A neutral O interstitial in TaZn7 in Fm-3m (32-atom cell) was studied in HSE03, where its density of states within about 0.4 eV of the Fermi energy equals 0.288 states/eV per atom.

Within DFT-PBEsol, In substituting for Pd (next to 3 Al and 8 Mg) in Mg4Pd2GaAl in P-6m2 (1 in 8) (remark: doubtful) is found to have a density of states within about 0.4 eV of the Fermi energy of 0.252 states/eV per atom.

A neutral Si vacancy (site 1 of 5) in Ge6Si5C in Pm (72-atom supercell) was studied in hybrid DFT (HSE06) (remark: doubtful: a label or description may not fit the structure that was computed), where its density of states within about 0.4 eV of the Fermi energy equals 0.085 states/eV per atom.

A neutral Sn vacancy (site 1 of 5) in ordered Sn0.3125Ge0.6875 in P1 (48-atom supercell) was studied in DFT-PBEsol, where its density of states within about 0.4 eV of the Fermi energy equals 0.173 states/eV per atom.

A neutral interstitial C atom in Co8Ge in I4/mmm (27-atom supercell) was studied in DFT (r2SCAN), where its density of states within about 0.4 eV of the Fermi energy equals 0.864 states/eV per atom, its spin polarization near the Fermi level equals -64.16 %, its net spin magnetisation per cell equals 39.05 Bohr magnetons and its highest spin magnetic moment among all atomic sites equals 1.920 Bohr magnetons.

Substitutional In on the Ga site in LaPdGa in P31m (on 1 of 9 sublattice sites) was studied in rev-vdW-DF2, where its density of states within about 0.4 eV of the Fermi energy equals 0.626 states/eV per atom.

Sr substituting for Ba in Ba2IrCuO6 in I4/m (1 in 6) was studied in r2SCAN+D3(BJ) (remark: not the ground state), where its density of states within about 0.4 eV of the Fermi energy equals 0.330 states/eV per atom, its spin polarization near the Fermi level equals 50.98 %, its net spin magnetisation per cell equals 11.68 Bohr magnetons and its highest spin magnetic moment among all atomic sites equals 1.283 Bohr magnetons.

Within r2SCAN+rVV10, sudovikovite (platinum diselenide) is found to have a density of states within about 0.4 eV of the Fermi energy of 0.207 states/eV per atom.

Within vdW-DF2, HfZr4MoN6 in P3m1 is found to have a density of states within about 0.4 eV of the Fermi energy of 0.429 states/eV per atom.

A neutral Mo-on-Ta antisite defect (site 2 of 4) in Ta7Mo in P2/m (32-atom supercell) was studied in HSE12s, where its density of states within about 0.4 eV of the Fermi energy equals 0.966 states/eV per atom.

Within r2SCAN+rVV10, InAlTe3 in R3m (remark: doubtful: the result may have an error that comes from the set-up or the analysis) is found to have a density of states within about 0.4 eV of the Fermi energy of 0.289 states/eV per atom.

Within MS1, a neutral Ru vacancy (site 1 of 2) in Y5Ru2Au in Fmmm (32-atom cell) is found to have a density of states within about 0.4 eV of the Fermi energy of 0.824 states/eV per atom.

La2Sb in P4/nmm was studied in DFT-PBEsol, where its density of states within about 0.4 eV of the Fermi energy equals 1.186 states/eV per atom.

A neutral Ge-on-C antisite defect in SnSi4C2Ge3 in Cm (30-atom supercell) was studied in DFT-PBEsol, where its density of states within about 0.4 eV of the Fermi energy equals 0.164 states/eV per atom.

Substitutional Si on the C site in niobium gallium carbide MAX phase (on 1 of 8 sublattice sites) was studied in hybrid DFT (HSE06), where its density of states within about 0.4 eV of the Fermi energy equals 0.355 states/eV per atom.

Ca3LaY3Te8 in R-3m was studied in optB88-vdW, where its density of states within about 0.4 eV of the Fermi energy equals 0.331 states/eV per atom.